DFT results

crystal & space group & system & theory & mean distance to the nearest neighbour [Å] & distance between the film's outermost nuclei [Å] & shortest distance between two atoms [Å] \\
\hline
magnesium cadmium zinc oxide (Mg2CdZnO4) & P3m1 & (11-20) slab, 6.6 Å film & DFT-LDA & 1.918 & 5.521 & 1.835 \\
As1 P1 Ta2 & Imm2 & (0 1 0) slab, 6.8 Å film & DFT (PBE) & 2.525 & 5.673 & 2.484 \\
gallium aluminum sulfide (GaAlS3) & C2/m & (1 0 0) slab, 15.1 Å film & DFT (PBEsol) & 2.287 & 13.09 & 2.235 \\
orthorhombic LaInO3 & Pnma & (0 0 1) slab, 11.5 Å film & DFT (PBE) & 2.213 & 10.34 & 2.136 \\
RbAgHfTe3 & P21/m & (010) surface, 6.2 Å film & DFT (PBEsol) & 2.871 & 5.657 & 2.670 \\
Ni3Au2 & R-3m & (10-11) surface, 4.7 Å film & DFT (PBEsol) & 2.437 & 3.845 & 2.347 \\
Ru-Ir compound RuIr & R-3m & (11-20) slab, 8.1 Å film & DFT (PBEsol) & 2.569 & 6.480 & 2.541 \\
silver gold cadmium antimonide (AgAuCd2Sb2) & R3m & (11-20) slab, 4.7 Å film & DFT (PBE) & 2.781 & 3.926 & 2.736 \\